Within r2SCAN, CoNiCu6 [Cmmm] is found to have a D(E) averaged from about 0.2 eV below to about 0.2 eV above EF of 0.482 states/eV per atom, a spin polarization around the Fermi energy of -23.60 % and a max. atomic spin moment ms of 1.949 μB.
Within WC, Lu3ScHfN4 [Cm] is found to have a D(E) averaged from about 0.2 eV below to about 0.2 eV above EF of 0.300 states/eV per atom.
Within BEEF-vdW, CoRh2Se4 [C2/m] is found to have a D(E) averaged from about 0.2 eV below to about 0.2 eV above EF of 0.656 states/eV per atom, a spin polarization around the Fermi energy of -17.64 % and a max. atomic spin moment ms of 0.684 μB.
Pb2ZnHgTe4 [P2/m] (at 3 GPa) was studied in HSE06, where its D(E) averaged from about 0.2 eV below to about 0.2 eV above EF equals 0.152 states/eV per atom.
LaNiAs2 [P4/nmm] (+2% biaxial strain in the (001) plane, other dimensions held) was studied in r2SCAN, where its D(E) averaged from about 0.2 eV below to about 0.2 eV above EF equals 0.708 states/eV per atom, its E(ε) − E(0) equals 8.118 meV per atom and its average in-plane stress (tensile positive) equals 2.981 GPa.
MgZnSe2 [P4/mmm] was studied in LDA, where its D(E) averaged from about 0.2 eV below to about 0.2 eV above EF equals 0.307 states/eV per atom and its mean magnitude of the group velocity on the Fermi surface equals 3.165 10⁵ m/s.
VRu5 [Cmmm] was studied in PBEsol, where its D(E) averaged from about 0.2 eV below to about 0.2 eV above EF equals 1.107 states/eV per atom.
IrCu4 [Immm] was studied in TASK, where its D(E) averaged from about 0.2 eV below to about 0.2 eV above EF equals 0.502 states/eV per atom.
Within r2SCAN, Ru3Te2 [R32] is found to have a D(E) averaged from about 0.2 eV below to about 0.2 eV above EF of 1.208 states/eV per atom.
Within PBEsol, SrCd5Bi4 [P-3m1] (-0.5% uniaxial strain along [11-20]) is found to have a D(E) averaged from about 0.2 eV below to about 0.2 eV above EF of 0.271 states/eV per atom, an E(ε) − E(0) of 0.066 meV per atom and a uniaxial tensile stress (negative in compression) of -0.109 GPa.
Within PBEsol, Sc3In [Pm-3m] is found to have a D(E) averaged from about 0.2 eV below to about 0.2 eV above EF of 1.841 states/eV per atom, a mean magnitude of the group velocity on the Fermi surface of 1.762 10⁵ m/s, a modulus of rigidity (Hill average) of 35.82 GPa, a Young's modulus (Voigt–Reuss–Hill average) of 91.09 GPa, an elastic stiffness constant C11 of 101.5 GPa and an elastic stiffness constant C12 of 48.84 GPa.
Ti3FeTe6 [R-3] was studied in v2-sregTM, where its D(E) averaged from about 0.2 eV below to about 0.2 eV above EF equals 0.660 states/eV per atom.
Within HSE06, Fe3Ni4 [R3] is found to have a D(E) averaged from about 0.2 eV below to about 0.2 eV above EF of 0.358 states/eV per atom, a spin polarization around the Fermi energy of -45.19 % and a max. atomic spin moment ms of 3.283 μB.
Mn2Zn3Al3 [Pmmm] was studied in MS-B86bl, where its D(E) averaged from about 0.2 eV below to about 0.2 eV above EF equals 0.331 states/eV per atom, its spin polarization around the Fermi energy equals -26.61 % and its max. atomic spin moment ms equals 2.934 μB.
Within r2SCAN, Al3NbMo4 [P4/mmm] (-1% biaxial strain in the (100) plane) is found to have a D(E) averaged from about 0.2 eV below to about 0.2 eV above EF of 0.555 states/eV per atom, an E(ε) − E(0) of 4.512 meV per atom and an average in-plane stress (tensile positive) of -4.373 GPa.
FeIr6Cu [P4/mmm] (-1.2% uniaxial strain along [110]) was studied in r2SCAN, where its D(E) averaged from about 0.2 eV below to about 0.2 eV above EF equals 1.008 states/eV per atom, its spin polarization around the Fermi energy equals 0.93 %, its max. atomic spin moment ms equals 3.215 μB, its E(ε) − E(0) equals 2.463 meV per atom and its uniaxial tensile stress (negative in compression) equals -4.790 GPa.